{"compound": "SrAu₁₀Zn₂", "space_group": "P-1, #2", "system": "neutral point defect Znᵢ, simulation box of 26 atoms", "method": "HISS", "density of states within about 0.4 eV of the Fermi level [states/eV per atom]": 0.234}
{"compound": "(0001)-oriented Fr₃As surface", "space_group": "P6₃/mmc, #194", "system": "film thickness 11.3 Å", "method": "r²SCAN+D3(BJ)+SOC", "remark": "doubtful: it includes the strain energy of another functional's geometry", "surface energy [J/m²]": 0.21}
{"compound": "Pd7Sn", "space_group": "Fm-3m", "system": "Al substituting for Sn, 1 in 4", "method": "r2SCAN", "density of states within about 0.4 eV of the Fermi level [states/eV per atom]": 1.091}
{"compound": "(110)-oriented Ti₅Mo₃ surface", "space_group": "P4/mmm, #123", "system": "film thickness 6.7 Å", "method": "PET-OMAD-S (machine-learned potential)", "surface energy [J/m²]": 2.11}